Relaxed structures from a DFT study of these cases:
- an As dangling bond (backed by two Ga and one In) with S in place of the As near the interface of Al2O3 on In0.5Ga0.5As(110)
- an As dangling bond (backed by two Ga and one In) near the interface of Al2O3 on In0.5Ga0.5As(110)

They can include metastable forms and reference structures, such as a clean host or a free molecule. Learned potentials proposed many of the starting structures, and made any amorphous part.

A periodic cell (Al60As53Ga30H3In24O90S, charge +2), relaxed in r2SCAN:
261
Lattice="11.849 0 0 0 12.4576 0 0.4713 -0.3127 30.4117" pbc="T T T"
As 1.639 4.13 0.15
As 1.627 8.229 0.196
As 7.346 8.271 0.172
As 1.622 12.433 0.316
As 7.808 4.151 0.423
Ga 3.088 6.176 0.489
Ga 9.07 1.905 0.628
Ga 8.887 6.461 0.643
Ga 8.927 10.037 0.712
Ga 2.725 10.298 0.816
As 7.722 12.289 0.799
Ga 2.748 2.093 0.86
H 8.532 12.308 2.08
In 0.21 4.138 2.354
In 0.266 8.226 2.431
In 6.116 4.172 2.482
In 6.055 8.217 2.456
In 0.162 12.364 2.495
As 10.473 2.041 2.634
As 4.447 2.131 2.627
As 4.423 6.177 2.59
As 10.421 6.214 2.559
As 4.399 10.268 2.614
As 10.432 10.254 2.643
In 5.84 12.409 2.683
As 1.718 -0.048 4.634
As 1.679 4.128 4.581
As 7.648 4.115 4.625
Ga 9.028 6.185 4.631
As 1.727 8.23 4.625
As 7.621 8.25 4.588
As 7.592 -0.049 4.67
Ga 8.995 2.019 4.651
Ga 3.059 2.058 4.694
Ga 3.116 6.154 4.663
Ga 3.064 10.309 4.691
Ga 8.989 10.314 4.658
In 0.118 -0.043 6.703
As 10.347 2.031 6.739
In 0.105 4.102 6.675
In 6.062 4.103 6.724
As 4.445 6.176 6.743
As 10.35 6.187 6.73
In 6.053 8.241 6.69
In 0.107 8.251 6.677
As 4.453 10.335 6.732
As 10.356 10.346 6.719
In 6.038 -0.036 6.774
As 4.431 2.048 6.767
As 1.699 -0.049 8.796
As 7.632 -0.045 8.846
Ga 3.059 2.029 8.838
Ga 9.004 2.02 8.838
As 1.676 4.102 8.787
As 7.626 4.101 8.84
Ga 3.062 6.162 8.789
Ga 9.005 6.164 8.82
As 1.69 8.252 8.771
As 7.638 8.254 8.786
Ga 3.068 10.313 8.774
Ga 9.005 10.328 8.788
As 4.432 6.169 10.844
As 4.452 10.327 10.811
In 6.019 -0.036 10.921
In 11.974 -0.048 10.894
As 4.418 2.04 10.926
As 10.349 2.028 10.929
In 6.046 4.088 10.947
In 11.965 4.086 10.904
As 10.359 6.175 10.905
In 6.041 8.228 10.866
In 11.967 8.249 10.871
As 10.354 10.338 10.851
As 1.761 -0.071 12.95
Ga 3.101 6.144 12.913
As 1.727 8.239 12.932
Ga 3.134 10.298 12.885
Ga 8.903 10.315 12.858
As 7.578 -0.036 13.014
Ga 8.961 2.007 13.02
As 1.734 4.077 12.975
Ga 8.984 6.139 12.982
As 7.593 8.21 12.968
Ga 3.132 2.018 13.061
As 7.587 4.097 13.08
In 11.861 -0.142 14.895
As 10.254 10.283 14.859
As 4.547 10.375 14.887
As 10.433 2.016 15.036
As 4.375 6.149 15.012
As 10.369 6.124 15.037
In 11.895 8.266 14.965
In 12.014 4.081 15.08
In 5.989 8.204 15.069
As 4.493 2.059 15.196
In 6.179 -0.009 15.285
In 6.099 4.129 15.29
Ga 2.598 6.437 16.711
Ga 2.979 10.274 16.743
As 1.633 -0.086 16.918
Ga 8.918 10.184 16.93
Ga 2.818 2.038 17.037
Ga 8.949 5.929 17.06
As 1.34 8.463 17.145
S 7.71 4.028 17.229
As 7.559 8.032 17.177
As 1.488 4.247 17.332
As 7.832 -0.058 17.353
Ga 9.743 1.613 17.414
H 3.935 10.35 17.994
O 3.566 6.651 18.336
O 10.338 9.979 18.271
O 10.783 2.829 18.479
O 9.956 5.53 18.832
O 3.406 1.456 18.885
O 10.528 0.491 18.957
O 4.969 4.07 19.092
Al 11.345 4.456 19.108
Al 11.004 11.326 19.19
Al 2.123 0.141 19.291
Al 3.801 5.295 19.411
Al 3.876 7.859 19.582
Al 7.046 8.443 19.623
O 5.181 9.039 19.571
Al 9.751 9.098 19.721
O 8.061 9.876 19.675
O 0.81 11.183 19.715
O 8.773 7.66 19.855
Al 11.193 1.834 19.985
Al 4.039 2.693 19.979
O 6.282 11.585 20.024
O 2.775 4.089 20.222
Al 8.998 6.026 20.244
O 3.216 11.29 20.24
O 1.119 1.363 20.266
O 5.952 2.296 20.348
Al 6.264 4.018 20.307
O 2.303 8.374 20.338
Al 4.877 10.627 20.325
O 0.696 5.704 20.387
O 7.353 5.392 20.514
O 4.543 6.51 20.514
Al 1.902 10.115 20.541
O 11.294 8.552 20.649
Al 6.329 0.686 20.744
O 10.967 3.609 20.747
O 10.088 10.762 20.74
Al 8.106 11.196 20.766
Al 0.79 7.398 20.887
O 8.066 0.529 21.076
O 6.711 7.941 21.386
Al 1.652 4.614 21.484
Al 5.959 6.301 21.596
O 10.671 1.167 21.66
O 3.569 2.14 21.658
Al 1.879 1.786 21.797
O 5.448 4.479 21.864
O 9.83 5.933 21.858
Al 11.184 9.956 21.97
O 5.269 0.414 22.068
O 1.191 9.972 22.148
O 4.993 10.192 22.089
Al 9.015 1.402 22.226
Al 10.213 4.204 22.246
O 7.765 10.485 22.388
O 1.149 3.197 22.518
Al 6.463 9.249 22.543
O 8.756 3.136 22.599
O 2.625 5.444 22.695
O 0.57 7.078 22.695
O 1.426 0.495 22.949
Al 11.479 0.417 23.049
Al 4.837 1.974 22.991
Al 10.629 7.151 23
O 5.21 6.574 23.162
O 10.418 8.881 23.163
Al 4.765 11.607 23.23
Al 4.326 5.017 23.305
O 11.035 11.241 23.292
O 8.939 0.433 23.704
O 11.143 4.395 23.716
Al 1.968 9.66 23.712
O 2.898 8.178 23.807
O 6.458 1.961 23.89
Al 1.969 6.617 23.908
O 4.28 3.415 24.034
Al 7.957 11.382 23.953
O 4.096 0.731 24.142
Al 7.603 3.298 24.106
O 3.212 10.891 24.126
O 6.137 8.73 24.171
O 6.257 11.678 24.19
O 11.182 1.562 24.349
Al 0.472 2.997 24.299
Al 4.533 7.639 24.389
Al 2.355 0.564 24.479
O 6.94 4.758 24.639
O 10.126 6.717 24.621
Al 10.715 10.033 24.593
O 3.593 6.025 24.896
O 0.694 9.673 24.904
O 2.066 2.237 24.955
O 8.863 10.262 24.953
Al 9.512 1.274 25.225
Al 6.005 0.659 25.276
O 8.829 2.915 25.343
Al 11.234 5.34 25.263
O 0.908 6.4 25.384
Al 3.698 2.798 25.575
O 12.085 3.84 25.859
Al 6.553 8.513 25.892
O 2.061 -0.2 26.032
O 7.724 0.46 25.958
Al 3.33 11.022 25.963
O 7.524 7.018 26.067
O 4.82 8.175 26.113
Al 9.274 7.038 26.156
O 5.012 1.802 26.337
Al 6.854 5.315 26.272
O 4.932 11.475 26.311
O 10.774 10.323 26.37
Al 3.782 5.615 26.63
O 2.992 3.993 26.734
O 10.201 5.655 26.764
O 2.522 9.71 26.815
Al 0.656 9.948 26.762
Al 8.982 10.102 26.784
O 10.097 1.414 26.876
O 7.134 9.824 26.92
Al 8.987 3.053 27.147
O 5.374 5.431 27.064
Al 1.185 6.821 27.133
Al 1.322 3.675 27.248
O 9.451 8.375 27.29
O 2.902 6.964 27.432
O 7.734 4.312 27.473
Al 3.742 8.566 27.504
O 12.154 8.279 27.587
Al 7.918 0.34 27.725
Al 5.755 10.736 27.694
Al 1.761 0.328 27.795
O 0.948 1.981 27.818
O 0.745 5.276 27.95
O 0.503 11.467 27.959
O 9.077 11.468 27.982
Al 4.956 1.213 28.087
Al 11.089 1.859 28.241
O 6.281 -0.119 28.302
O 3.386 0.558 28.264
O 8.04 1.994 28.266
O 10.402 3.508 28.318
Al 10.859 5.21 28.35
O 4.734 9.58 28.482
Al 10.669 8.256 28.62
Al 6.943 3.326 28.834
Al 10.727 11.484 28.78
O 5.423 2.577 29.03
O 10.508 6.605 29.36
O 10.696 0.716 29.509
O 10.585 9.815 29.497
H 4.639 5.886 29.765

A periodic cell (Al60As53Ga30H3In24O90S, charge +2), relaxed in r2SCAN:
261
Lattice="11.849 0 0 0 12.4576 0 0.4713 -0.3127 30.4117" pbc="T T T"
As 1.615 4.122 0.159
As 1.613 8.225 0.204
As 7.341 8.28 0.168
As 1.6 12.417 0.33
As 7.807 4.165 0.426
Ga 3.069 6.165 0.494
Ga 9.067 1.919 0.626
Ga 8.887 6.475 0.643
Ga 8.92 10.053 0.705
Ga 2.705 10.29 0.846
As 7.715 12.301 0.798
Ga 2.716 2.079 0.87
H 8.519 12.317 2.082
In 0.19 4.127 2.364
In 0.25 8.219 2.438
In 6.1 4.159 2.478
In 6.043 8.205 2.451
In 0.141 12.351 2.509
As 10.455 2.03 2.646
As 4.427 2.117 2.627
As 4.407 6.163 2.591
As 10.407 6.208 2.566
As 10.411 10.242 2.649
As 4.384 10.253 2.639
In 5.823 12.396 2.681
As 1.659 4.104 4.588
As 7.625 4.088 4.627
Ga 9.004 6.162 4.633
As 1.71 8.207 4.632
As 7.595 8.224 4.593
As 1.697 12.385 4.647
Ga 3.039 2.034 4.697
Ga 8.972 1.993 4.661
Ga 3.098 6.13 4.666
Ga 3.046 10.287 4.718
Ga 8.963 10.288 4.661
As 7.568 12.382 4.676
In 6.037 4.063 6.726
In 11.926 4.064 6.678
As 4.421 6.135 6.748
As 10.324 6.149 6.731
In 6.025 8.203 6.697
In 11.931 8.214 6.677
As 10.328 10.306 6.724
In 11.941 12.373 6.714
As 4.405 2.008 6.771
As 10.322 1.99 6.752
As 4.426 10.296 6.769
In 6.01 12.383 6.781
Ga 3.022 1.976 8.835
As 1.643 4.048 8.793
As 7.601 4.045 8.842
Ga 3.032 6.107 8.791
Ga 8.976 6.114 8.817
As 1.664 8.198 8.772
As 7.609 8.203 8.794
Ga 3.039 10.261 8.818
Ga 8.976 10.277 8.793
As 1.668 12.353 8.813
Ga 8.975 1.964 8.851
As 7.602 12.358 8.856
As 4.409 6.101 10.84
In 5.979 -0.102 10.926
As 4.378 1.969 10.918
In 6.006 4.011 10.938
In 11.928 4.016 10.91
As 10.325 6.105 10.903
In 6.009 8.167 10.874
In 11.934 8.182 10.863
As 4.415 10.258 10.874
As 10.322 10.272 10.857
In 11.946 12.338 10.915
As 10.315 1.95 10.953
Ga 3.083 6.063 12.908
As 1.701 8.153 12.92
Ga 8.863 10.25 12.859
As 7.515 -0.126 13.037
Ga 8.92 1.914 13.042
As 1.705 4.003 12.976
Ga 8.916 6.036 12.953
As 7.565 8.133 12.973
Ga 3.104 10.217 12.97
As 1.742 12.31 12.973
Ga 3.101 1.948 13.054
As 7.535 3.995 13.077
As 10.244 10.218 14.836
In 11.771 8.117 14.853
In 11.877 12.231 14.947
As 10.425 1.919 15.049
As 10.282 5.987 14.996
As 4.356 6.064 15.008
As 4.462 10.229 15.047
In 11.988 4.001 15.084
In 5.99 8.108 15.089
As 4.472 1.985 15.186
In 6.099 -0.114 15.313
In 6.085 4.049 15.312
Ga 2.546 6.323 16.677
Ga 2.742 9.932 16.788
Ga 8.947 10.136 16.923
Ga 2.828 1.96 17.035
As 1.69 12.225 16.962
Ga 8.936 5.88 17.074
As 1.062 8.188 17.1
As 7.573 7.99 17.193
As 7.847 -0.109 17.306
S 7.714 3.954 17.254
As 1.474 4.146 17.33
Ga 9.719 1.636 17.428
H 3.501 9.522 18.194
O 3.54 6.676 18.256
O 10.376 10.003 18.265
O 10.752 2.854 18.49
O 9.951 5.542 18.827
O 10.538 0.513 18.95
O 3.421 1.48 18.891
O 4.971 4.128 19.059
Al 11.346 4.478 19.117
Al 11.04 11.356 19.181
Al 2.146 0.16 19.315
Al 3.829 5.384 19.397
Al 3.882 8.007 19.386
Al 7.081 8.493 19.628
O 5.278 9.12 19.559
Al 9.785 9.139 19.725
O 8.099 9.926 19.661
O 0.833 11.214 19.755
O 8.808 7.706 19.853
Al 11.197 1.86 19.983
Al 4.044 2.757 19.959
O 6.32 11.651 20.012
O 2.799 4.162 20.203
Al 9.008 6.07 20.241
O 3.266 11.297 20.196
O 1.132 1.398 20.258
O 5.961 2.356 20.342
Al 6.273 4.079 20.265
O 2.307 8.395 20.294
O 0.687 5.729 20.367
O 4.578 6.654 20.404
Al 4.938 10.67 20.352
O 7.36 5.448 20.483
Al 1.944 10.129 20.534
O 11.319 8.592 20.649
Al 6.352 0.747 20.743
O 10.978 3.634 20.75
O 10.118 10.803 20.735
Al 8.142 11.246 20.757
Al 0.813 7.429 20.858
O 8.09 0.584 21.07
O 6.759 7.991 21.39
Al 1.667 4.661 21.467
Al 5.937 6.385 21.539
O 3.58 2.189 21.639
O 10.688 1.2 21.657
Al 1.892 1.832 21.788
O 5.423 4.567 21.801
O 9.845 5.971 21.851
Al 11.223 9.996 21.962
O 5.28 0.452 22.054
O 1.232 10.005 22.145
O 5.029 10.233 22.101
Al 9.037 1.449 22.227
Al 10.227 4.246 22.242
O 7.792 10.537 22.38
O 1.166 3.244 22.505
Al 6.502 9.288 22.547
O 8.773 3.18 22.6
O 2.639 5.491 22.677
O 0.59 7.109 22.675
O 1.447 0.539 22.94
Al 11.5 0.456 23.044
Al 4.847 2.013 22.975
Al 10.652 7.193 22.986
O 5.205 6.638 23.118
O 10.447 8.923 23.156
Al 4.787 11.65 23.232
Al 4.343 5.068 23.275
O 11.066 11.279 23.287
O 8.963 0.476 23.702
O 11.16 4.436 23.709
Al 1.992 9.7 23.713
O 2.914 8.219 23.809
O 6.474 2.004 23.875
Al 1.986 6.659 23.892
Al 7.98 11.428 23.949
O 4.301 3.462 24.007
O 4.112 0.774 24.129
Al 7.618 3.34 24.103
O 3.236 10.931 24.124
O 6.167 8.765 24.17
O 6.279 11.725 24.186
O 11.204 1.605 24.343
Al 0.491 3.042 24.288
Al 4.553 7.681 24.374
Al 2.373 0.611 24.471
O 6.942 4.795 24.634
O 10.147 6.759 24.611
Al 10.736 10.072 24.587
O 2.088 2.286 24.941
O 3.622 6.062 24.88
O 0.715 9.715 24.902
O 8.884 10.305 24.946
Al 9.535 1.32 25.221
Al 6.024 0.705 25.27
O 8.846 2.958 25.34
Al 11.254 5.383 25.254
O 0.93 6.44 25.375
Al 3.72 2.851 25.554
O 12.103 3.881 25.85
Al 6.573 8.547 25.891
O 2.081 -0.153 26.024
O 7.741 0.505 25.952
Al 3.348 11.065 25.959
O 7.545 7.052 26.063
Al 9.294 7.076 26.148
O 4.837 8.213 26.101
O 5.021 1.843 26.326
Al 6.869 5.353 26.269
O 4.949 11.521 26.305
O 10.792 10.358 26.364
Al 3.802 5.659 26.616
O 3.01 4.037 26.72
O 10.223 5.695 26.756
O 2.539 9.754 26.812
Al 0.673 9.984 26.759
Al 9.001 10.14 26.777
O 10.117 1.457 26.872
O 7.153 9.863 26.914
Al 9.005 3.092 27.145
O 5.391 5.475 27.064
Al 1.203 6.859 27.125
Al 1.341 3.713 27.237
O 9.469 8.412 27.284
O 2.92 7.006 27.421
O 7.75 4.35 27.468
Al 3.76 8.605 27.491
O 12.171 8.316 27.584
Al 7.933 0.379 27.72
Al 5.773 10.774 27.687
Al 1.774 0.368 27.783
O 0.962 2.02 27.809
O 0.766 5.313 27.944
O 0.516 11.508 27.952
O 9.094 11.508 27.975
Al 4.963 1.25 28.078
Al 11.104 1.899 28.242
O 6.295 -0.08 28.295
O 3.394 0.592 28.273
O 8.058 2.031 28.261
O 10.417 3.548 28.316
Al 10.878 5.248 28.344
O 4.755 9.614 28.47
Al 10.684 8.288 28.617
Al 6.956 3.36 28.827
Al 10.741 11.519 28.779
O 5.434 2.617 29.012
O 10.518 6.638 29.357
O 10.704 0.752 29.508
O 10.591 9.848 29.495
H 4.613 5.875 29.765

A periodic cell (Al60As53Ga30H3In24O90S, charge +1, net moment 1 μB), relaxed in HSE06:
261
Lattice="11.849 0 0 0 12.4576 0 0.4713 -0.3127 30.4117" pbc="T T T"
As 1.618 4.111 0.18
As 1.605 8.211 0.217
As 7.352 8.266 0.191
As 1.606 12.412 0.338
As 7.81 4.146 0.443
Ga 3.072 6.168 0.512
Ga 9.07 1.917 0.655
Ga 8.895 6.464 0.673
Ga 8.939 10.039 0.724
As 7.739 12.286 0.835
Ga 2.716 2.072 0.911
Ga 2.699 10.277 0.88
H 8.553 12.297 2.116
In 0.198 4.105 2.389
In 6.101 4.136 2.509
In 0.257 8.194 2.464
In 6.048 8.183 2.477
In 0.145 12.335 2.522
As 4.441 2.087 2.649
As 4.426 6.135 2.602
As 10.422 6.178 2.584
As 10.468 2.008 2.662
As 4.394 10.225 2.652
As 10.433 10.217 2.66
In 5.826 12.369 2.701
As 1.666 4.071 4.608
As 7.632 4.055 4.646
As 1.718 8.171 4.647
As 7.601 8.192 4.611
Ga 3.041 2.006 4.72
Ga 8.974 1.968 4.679
Ga 3.107 6.105 4.681
Ga 9.005 6.138 4.653
Ga 3.048 10.261 4.735
Ga 8.967 10.264 4.67
As 1.701 12.351 4.656
As 7.573 12.35 4.687
In 6.039 4.025 6.743
In 11.926 4.027 6.692
As 10.337 6.103 6.745
In 6.024 8.168 6.711
In 11.929 8.176 6.684
As 10.342 10.262 6.728
In 11.939 12.338 6.72
As 10.335 1.946 6.767
As 4.417 1.963 6.787
As 4.435 6.088 6.762
As 4.436 10.253 6.78
In 6.012 12.344 6.79
Ga 3.017 1.948 8.84
As 1.64 4.01 8.81
Ga 3.025 6.079 8.794
Ga 8.972 6.085 8.823
As 1.661 8.161 8.779
As 7.611 8.163 8.805
Ga 3.032 10.235 8.819
Ga 8.976 10.244 8.791
As 1.665 12.318 8.822
Ga 8.976 1.933 8.858
As 7.608 4.002 8.856
As 7.606 12.318 8.867
As 4.419 6.052 10.841
As 4.382 1.922 10.927
In 5.997 3.973 10.931
In 11.92 3.982 10.916
As 10.327 6.061 10.914
In 6 8.131 10.87
In 11.925 8.144 10.858
As 4.415 10.21 10.879
As 10.327 10.231 10.863
In 5.969 12.313 10.914
In 11.939 12.307 10.912
As 10.315 1.91 10.976
Ga 8.854 10.233 12.846
Ga 3.092 6.035 12.902
As 1.699 8.103 12.915
Ga 3.077 10.186 12.949
Ga 3.08 1.928 13.038
Ga 8.895 1.899 13.037
As 1.694 3.979 12.991
Ga 8.912 6.019 12.953
As 7.561 8.109 12.975
As 1.729 12.278 12.984
As 7.496 12.304 13.048
As 7.527 3.972 13.08
In 11.783 8.078 14.839
As 10.268 10.176 14.812
In 11.865 12.222 14.945
As 4.375 6.025 15.019
As 10.276 5.953 15.009
As 4.427 10.161 15.048
As 10.401 1.896 15.074
In 11.988 3.982 15.091
In 5.994 8.076 15.082
As 4.443 1.977 15.197
In 5.981 12.298 15.235
In 6.096 4.008 15.308
Ga 2.56 6.334 16.671
Ga 2.709 9.926 16.791
Ga 8.988 10.056 16.884
Ga 2.808 1.976 17.049
As 1.671 12.229 16.98
As 7.899 -0.142 17.113
Ga 8.942 5.85 17.089
As 1.043 8.169 17.106
As 7.571 7.962 17.21
S 7.737 3.894 17.285
As 1.468 4.162 17.341
Ga 9.707 1.745 17.439
H 3.471 9.521 18.222
O 3.545 6.696 18.258
O 10.374 10.032 18.272
O 10.766 2.894 18.517
O 3.409 1.504 18.908
O 9.945 5.56 18.854
O 10.497 0.555 18.96
O 4.963 4.151 19.068
Al 11.357 4.516 19.144
Al 11.032 11.399 19.17
Al 2.136 0.184 19.322
Al 3.826 5.412 19.401
Al 3.875 8.04 19.372
Al 7.077 8.524 19.629
O 5.278 9.153 19.556
Al 9.782 9.178 19.731
O 8.088 9.965 19.653
O 0.813 11.243 19.78
O 8.81 7.746 19.879
Al 11.194 1.889 19.993
Al 4.034 2.787 19.966
O 6.313 11.703 19.977
O 2.796 4.193 20.212
O 3.257 11.315 20.19
O 1.123 1.421 20.27
Al 6.265 4.109 20.269
Al 9 6.106 20.255
O 2.299 8.415 20.294
Al 4.938 10.707 20.338
O 5.96 2.386 20.353
O 0.683 5.754 20.375
O 4.571 6.689 20.4
O 7.352 5.478 20.489
Al 1.936 10.147 20.525
O 11.32 8.622 20.651
O 10.108 10.825 20.736
Al 6.346 0.776 20.751
O 10.984 3.661 20.77
Al 8.147 11.268 20.768
Al 0.811 7.457 20.858
O 8.082 0.604 21.078
O 6.748 8.022 21.388
Al 1.661 4.687 21.472
Al 5.924 6.416 21.532
O 3.575 2.215 21.644
O 10.681 1.227 21.66
Al 1.888 1.86 21.794
O 5.411 4.602 21.795
O 9.84 5.994 21.863
O 5.268 0.475 22.05
Al 11.232 10.019 21.956
O 1.24 10.021 22.143
O 5.032 10.271 22.089
Al 9.033 1.472 22.231
Al 10.224 4.27 22.252
O 7.785 10.563 22.383
O 1.167 3.272 22.511
Al 6.493 9.318 22.544
O 8.772 3.199 22.606
O 2.634 5.515 22.679
O 0.591 7.129 22.673
O 1.44 0.569 22.945
Al 11.495 0.482 23.044
Al 4.841 2.033 22.976
Al 10.659 7.215 22.991
O 5.201 6.657 23.116
O 10.459 8.946 23.154
Al 4.781 11.675 23.229
Al 4.335 5.091 23.268
O 11.073 11.302 23.277
O 8.969 0.496 23.7
O 11.16 4.455 23.715
Al 1.994 9.724 23.713
O 2.913 8.241 23.811
O 6.469 2.021 23.869
Al 1.986 6.682 23.894
O 4.302 3.485 24.002
Al 7.979 11.454 23.956
O 4.105 0.794 24.122
Al 7.615 3.351 24.109
O 3.235 10.957 24.121
O 6.162 8.781 24.162
O 6.278 11.75 24.172
O 11.201 1.628 24.34
Al 0.491 3.061 24.288
Al 4.549 7.697 24.37
Al 2.369 0.63 24.473
O 6.95 4.806 24.64
O 10.156 6.78 24.613
Al 10.744 10.095 24.578
O 2.09 2.305 24.934
O 3.617 6.081 24.871
O 0.719 9.744 24.896
O 8.894 10.332 24.935
Al 9.533 1.34 25.218
Al 6.017 0.717 25.267
O 8.839 2.97 25.342
Al 11.264 5.402 25.256
O 0.933 6.46 25.373
Al 3.719 2.869 25.547
O 12.115 3.901 25.845
O 7.742 0.514 25.935
Al 6.574 8.551 25.881
O 2.075 -0.134 26.022
Al 3.346 11.095 25.962
O 7.551 7.06 26.055
Al 9.299 7.087 26.146
O 4.841 8.219 26.089
O 5.015 1.856 26.312
Al 6.872 5.361 26.273
O 4.955 11.541 26.282
O 10.795 10.365 26.351
Al 3.8 5.677 26.608
O 3.01 4.053 26.712
O 10.225 5.704 26.746
O 2.542 9.773 26.8
Al 0.672 9.999 26.755
Al 9.009 10.148 26.766
O 10.114 1.471 26.864
O 7.159 9.871 26.888
O 5.388 5.496 27.044
Al 9.004 3.103 27.146
Al 1.203 6.874 27.129
Al 1.343 3.723 27.24
O 9.472 8.423 27.273
O 2.921 7.025 27.408
O 7.745 4.355 27.473
Al 3.762 8.622 27.474
O 12.172 8.331 27.573
Al 7.942 0.388 27.704
Al 5.782 10.787 27.659
Al 1.773 0.374 27.799
O 0.96 2.028 27.805
O 0.767 5.325 27.936
O 0.513 11.514 27.942
O 9.097 11.516 27.958
Al 4.965 1.254 28.064
O 3.403 0.583 28.25
Al 11.101 1.907 28.239
O 6.303 -0.072 28.27
O 8.064 2.035 28.251
O 10.421 3.559 28.302
Al 10.88 5.261 28.336
O 4.768 9.628 28.433
Al 10.685 8.297 28.613
Al 6.967 3.356 28.838
Al 10.739 11.525 28.78
O 5.446 2.616 28.989
O 10.521 6.648 29.34
O 10.702 0.755 29.493
O 10.586 9.855 29.483
H 4.614 5.861 29.77
